compound, space group, functional, calculated VBM–CBM gap [eV]
hexagonal AlGaNP, P-6m2, WC, 0.0